{"compound": "AlGaIn2O6", "space_group": "P-6m2, No. 187", "system": "+2% biaxial (11-20) strain at constant perpendicular cell length", "method": "WC", "computed smallest direct gap [eV]": 1.776}
{"compound": "Pt2Se3S", "system": "sheet", "method": "WC", "computed smallest direct gap [eV]": 1.598}